Simulation summary

PBE0-D3(BJ) on r²SCAN+rVV10 geometries gives the reaction Si-O + HBr → Si-Br + H-O of one molecule with one Si-O bond in a-Si2N2O (attack at the Si of one SiO2N2 unit, 1.62 Å bond picked for low saddle-point energy, leaving O shared by 2 Si with a bridging angle of 120°) (remark: a learned potential made the glass; the attacked bond doesn't fully break) a calculated HOMO–LUMO gap of the product cell at Γ of 4.88 eV.
PBE0-D3(BJ) on r²SCAN+rVV10 geometries predicts that the reaction Si-N + HBr → Si-Br + H-N of one molecule with one Si-N bond in amorphous SiCN:H with a hydrogen content of 39 at.% (simulation cell Si36N22C28H54) (at one 1.77 Å bond picked for a low transition state, with the attacked Si bonded to 1 H, 1 N and 2 C, and the leaving N to 1 H and 2 Si at angles of 114° and 121° to the bond) (remark: the glass is a bond-switching model) has a calculated E_g (Γ point, unreacted cell without the molecule) of 5.49 eV, a calculated Γ–Γ gap of the periodic cell at the reactant-complex geometry of 5.47 eV and a calculated HOMO–LUMO gap of the product cell at Γ of 5.40 eV.
PBE0-D3(BJ) on r²SCAN+rVV10 geometries gives the reaction P-O + HF → P-F + H-O of one molecule with one P-O bond in BPSG oxide with atomic ratios B/Si = 3/14 and P/Si = 2/14 (simulation cell Si28B6P4O75) (at one 1.57 Å bond picked for a low transition state and for a low product, with the attacked P bonded to 4 O, and the leaving O to 1 P and 1 Si at an angle of 151° to the bond) (remark: the glass is a bond-switching model) a calculated E_g (Γ point, unreacted cell without the molecule) of 7.81 eV, a calculated Γ–Γ gap of the periodic cell at the reactant-complex geometry of 7.76 eV and a calculated HOMO–LUMO gap of the product cell at Γ of 7.82 eV.
PBE0-D3(BJ) on r²SCAN+rVV10 geometries gives the reaction Si-N + H2O → Si-OH + H-N of one molecule with one Si-N bond in amorphous Si44N62H26 (a model of SiN:H at 20 at.% H concentration) (representative scissile bond of 1.71 Å, attacked Si center 4-fold coordinated by N, departing N 3-fold by Si, angled 111° and 131° from that bond) (remark: the glass is a bond-switching model; the attacked bond doesn't fully break) a calculated transition-state band gap at Γ of 5.95 eV and a calculated HOMO–LUMO gap of the product cell at Γ of 5.93 eV.
PBE0-D3(BJ) on r²SCAN+rVV10 geometries predicts that the reaction Ta-O + H2 → Ta-H + H-O of one molecule with one Ta-O bond in a-Ta2O5 (for one 1.92 Å Ta–O bond chosen for its low-energy transition state, attacked Ta coordinated by 5 O, leaving O by 2 Ta, Ta–O–Ta angle 132°) (remark: a learned potential made the glass) has a calculated E_g (Γ point, unreacted cell without the molecule) of 5.52 eV and a calculated Γ–Γ gap of the periodic cell at the reactant-complex geometry of 5.54 eV.
PBE0-D3(BJ) on r²SCAN+rVV10 geometries predicts that the reaction Si-F + HBr → Si-Br + HF of one molecule with one Si-F bond in fluorosilicate glass (SiOF) with 7% F (modelled as Si36F8O68) (at one 1.58 Å bond picked for a low transition state, with the attacked Si bonded to 1 F and 3 O, and the leaving F to 1 Si) (remark: the glass is a bond-switching model) has a calculated E_g (Γ point, unreacted cell without the molecule) of 8.45 eV, a calculated Γ–Γ gap of the periodic cell at the reactant-complex geometry of 7.05 eV, a calculated transition-state band gap at Γ of 7.25 eV and a calculated HOMO–LUMO gap of the product cell at Γ of 7.56 eV.
r²SCAN+rVV10 predicts that the reaction Si-O + HCl → Si-Cl + H-O of one molecule with one Si-O bond in organosilicate glass (SiCOH) with CH3/Si = 2/3 (Si27C18O45H54 model) (single typical site: bond length 1.62 Å, Si under attack with 4 O neighbors, departing O with 2 Si neighbors and a bond angle of 145°) (remark: the glass is a bond-switching model) has a calculated E_g (Γ point, unreacted cell without the molecule) of 6.12 eV, a calculated Γ–Γ gap of the periodic cell at the reactant-complex geometry of 6.03 eV, a calculated transition-state band gap at Γ of 5.76 eV and a calculated HOMO–LUMO gap of the product cell at Γ of 6.14 eV.
PBE0-D3(BJ) on r²SCAN+rVV10 geometries predicts that the reaction P-O + H2 → P-H + H-O of one molecule with one P-O bond in phosphosilicate glass with one P to eight Si (modelled as Si32P4O74) (at one 1.55 Å bond picked for a low transition state, with the attacked P bonded to 4 O, and the leaving O to 1 P and 1 Si at an angle of 147° to the bond) (remark: the glass is a bond-switching model) has a calculated E_g (Γ point, unreacted cell without the molecule) of 7.79 eV, a calculated Γ–Γ gap of the periodic cell at the reactant-complex geometry of 7.82 eV and a calculated HOMO–LUMO gap of the product cell at Γ of 7.88 eV.
PBE0-D3(BJ) on r²SCAN+rVV10 geometries predicts that the reaction Si-H + H2 → Si-H + H2 of one molecule with one Si-H bond in hydrogenated amorphous silicon carbide (SiC:H) with 42% H (modelled as Si40C44H60) (at one 1.48 Å bond picked as typical, with the attacked Si bonded to H at 1.48, C at 1.85, C at 1.87 and C at 1.89 Å, and the leaving H to 1 Si) (remark: the glass is a bond-switching model) has a calculated E_g (Γ point, unreacted cell without the molecule) of 4.57 eV, a calculated Γ–Γ gap of the periodic cell at the reactant-complex geometry of 4.57 eV, a calculated transition-state band gap at Γ of 4.50 eV and a calculated HOMO–LUMO gap of the product cell at Γ of 4.57 eV.
r²SCAN+rVV10 gives the reaction Si-N + NH3 → Si-NH2 + H-N of one molecule with one Si-N bond in amorphous SiCN:H with a hydrogen content of 21 at.% (simulation cell Si46N32C26H28) (at a single typical bond 1.73 Å long, where the attacked Si has 1 Si–H, 2 Si–N and 1 Si–C bonds and the leaving N has 3 N–Si bonds, the reacting one at 123° and 126° to the others) (remark: the glass is a bond-switching model; this glass's gap and easiest reactions may be those of defects) a calculated E_g (Γ point, unreacted cell without the molecule) of 1.75 eV and a calculated Γ–Γ gap of the periodic cell at the reactant-complex geometry of 1.56 eV.
r²SCAN+rVV10 gives the reaction Zn-O + H2O → Zn-OH + H-O of one molecule with one Zn-O bond in a-InGaZnO4 (at one 2.05 Å bond chosen for a low-lying TS, where the attacked Zn has 4 O neighbors and the leaving O has 2 Ga and 2 Zn, at 99°, 113° and 126° to the bond) (remark: a learned potential made the glass) a calculated E_g (Γ point, unreacted cell without the molecule) of 1.43 eV, a calculated Γ–Γ gap of the periodic cell at the reactant-complex geometry of 1.52 eV, a calculated transition-state band gap at Γ of 1.42 eV and a calculated HOMO–LUMO gap of the product cell at Γ of 1.49 eV.
PBE0-D3(BJ) on r²SCAN+rVV10 geometries gives the reaction Si-CH3 + HF → Si-F + CH4 of one molecule with one Si-CH3 bond in organosilicate glass (SiCOH) with one methyl group to each Si (modelled as Si22C22O33H66) (at one 1.84 Å bond picked as typical, with the attacked Si bonded to 3 O and 1 C, and the leaving C to 3 H and 1 Si at angles of 109°, 111° and 113° to the bond) (remark: the glass is a bond-switching model) a calculated E_g (Γ point, unreacted cell without the molecule) of 7.66 eV, a calculated Γ–Γ gap of the periodic cell at the reactant-complex geometry of 7.64 eV, a calculated transition-state band gap at Γ of 7.66 eV and a calculated HOMO–LUMO gap of the product cell at Γ of 7.68 eV.
PBE0-D3(BJ) on r²SCAN+rVV10 geometries gives the reaction Hf-O + H2 → Hf-H + H-O of one molecule with one Hf-O bond in a-HfSiO4 (local geometry of one bond selected for a low transition state: length 2.1 Å, Hf–O–Hf angles involving it 97° and 108°, 5 O nearest neighbours at the attacked Hf, 3 Hf at the leaving O) (remark: a learned potential made the glass; the attacked bond doesn't fully break) a calculated transition-state band gap at Γ of 5.95 eV and a calculated HOMO–LUMO gap of the product cell at Γ of 5.34 eV.
PBE0-D3(BJ) on r²SCAN+rVV10 geometries gives the reaction Si-C + HCl → Si-Cl + H-C of one molecule with one Si-C bond in OSG network (SiCOH) of composition Si32C16O48H32 whose bridging units are 25% CH2 (for one representative 1.85 Å Si–C bond, attacked Si coordinated by 2 O and 2 C, leaving C by 2 H and 2 Si, at 110°, 110° and 111° to the breaking bond) (remark: the glass is a bond-switching model) a calculated E_g (Γ point, unreacted cell without the molecule) of 7.17 eV, a calculated Γ–Γ gap of the periodic cell at the reactant-complex geometry of 7.27 eV, a calculated transition-state band gap at Γ of 6.42 eV and a calculated HOMO–LUMO gap of the product cell at Γ of 7.21 eV.
r²SCAN+rVV10 gives the reaction Si-O + HF → Si-F + H-O of one molecule with one Si-O bond in a-SiO2 (single typical site: bond length 1.63 Å, Si under attack with 4 O neighbors, departing O with 2 Si neighbors and a bond angle of 126°) (remark: a learned potential made the glass; the highest of 2 saddles) a calculated transition-state band gap at Γ of 6.05 eV.
r²SCAN+rVV10 gives the reaction Hf-O + H2O → Hf-OH + H-O of one molecule with one Hf-O bond in a-Hf2Si2O5N2 (one typical 2.36 Å Hf–O bond, bonded neighbours: 6 O and 1 N for the target Hf, 3 Hf for the outgoing O, whose back-bonds lie at 91° and 124° to the bond) (remark: a learned potential made the glass) a calculated E_g (Γ point, unreacted cell without the molecule) of 3.65 eV, a calculated Γ–Γ gap of the periodic cell at the reactant-complex geometry of 3.59 eV, a calculated transition-state band gap at Γ of 3.52 eV and a calculated HOMO–LUMO gap of the product cell at Γ of 3.54 eV.
PBE0-D3(BJ) on r²SCAN+rVV10 geometries gives the reaction Si-O + HF → Si-F + H-O of one molecule with one Si-O bond in a-SiO_x with x = 1.75 (simulation cell: Si40O70) (single typical site: bond length 1.62 Å, Si under attack with 4 O neighbors, departing O with 2 Si neighbors and a bond angle of 125°) (remark: the glass is a bond-switching model; the attacked bond doesn't fully break) a calculated transition-state band gap at Γ of 6.75 eV and a calculated HOMO–LUMO gap of the product cell at Γ of 6.66 eV.
PBE0-D3(BJ) on r²SCAN+rVV10 geometries gives the reaction La-O + HF → La-F + H-O of one molecule with one La-O bond in a-La2O3 (at one representative 2.39 Å La–O bond, attacked La coordinated by 6 O, leaving O by 4 La at 91°, 99° and 159° to that bond) (remark: a learned potential made the glass) a calculated E_g (Γ point, unreacted cell without the molecule) of 5.65 eV.
PBE0-D3(BJ) on r²SCAN+rVV10 geometries gives the reaction Al-N + HF → Al-F + H-N of one molecule with one Al-N bond in a-AlN (at one representative 1.86 Å Al–N bond, attacked Al coordinated by 4 N, leaving N by 4 Al at 84°, 112° and 136° to that bond) (remark: a learned potential made the glass) a calculated E_g (Γ point, unreacted cell without the molecule) of 4.45 eV.
PBE0-D3(BJ) on r²SCAN+rVV10 geometries gives the reaction Si-N + NH3 → Si-NH2 + H-N of one molecule with one Si-N bond in a-Si3N4 (representative scissile bond of 1.84 Å, attacked Si center 4-fold coordinated by N, departing N 3-fold by Si, angled 102° and 118° from that bond) (remark: a learned potential made the glass) a calculated E_g (Γ point, unreacted cell without the molecule) of 5.20 eV and a calculated HOMO–LUMO gap of the product cell at Γ of 4.99 eV.
r²SCAN+rVV10 predicts that the reaction Si-O + H2O → Si-OH + H-O of one molecule with one Si-O bond in a-CaMgSi2O6 (one representative site: d(Si–O) = 1.62 Å, attacked Si neighbors 4 O, leaving O neighbors 1 Si + 2 Ca, ∠Si–O–X = 94°, 108° from this bond) (remark: a learned potential made the glass; the highest of 2 saddles; a higher saddle may lie on the way) has a calculated transition-state band gap at Γ of 4.24 eV.
PBE0-D3(BJ) on r²SCAN+rVV10 geometries gives the reaction Si-O + HF → Si-F + H-O of one molecule with one Si-O bond in a-MgSiO3 (one representative site: d(Si–O) = 1.61 Å, attacked Si neighbors 4 O, leaving O neighbors 2 Si + 1 Mg, ∠Si–O–X = 126°, 130° from this bond) (remark: a learned potential made the glass; the attacked bond doesn't fully break; a higher saddle may lie on the way) a calculated transition-state band gap at Γ of 6.51 eV.
PBE0-D3(BJ) on r²SCAN+rVV10 geometries gives the reaction Si-O + H2O → Si-OH + H-O of one molecule with one Si-O bond in a-Na2Si2O5 (one site chosen for a low-lying TS, bond length 1.57 Å, attacked Si neighbors: 4 O, leaving O neighbors: 1 Si + 3 Na, angles to the bond: 119°, 119°, 120°) (remark: a learned potential made the glass; the attacked bond doesn't fully break) a calculated transition-state band gap at Γ of 5.93 eV and a calculated HOMO–LUMO gap of the product cell at Γ of 6.03 eV.
PBE0-D3(BJ) on r²SCAN+rVV10 geometries predicts that the reaction Hf-O + H2 → Hf-H + H-O of one molecule with one Hf-O bond in a-HfO2 (at one representative 2 Å Hf–O bond, attacked Hf coordinated by 5 O, leaving O by 4 Hf at 102°, 108° and 123° to that bond) (remark: a learned potential made the glass; the attacked bond doesn't fully break; a higher saddle may lie on the way) has a calculated transition-state band gap at Γ of 5.83 eV.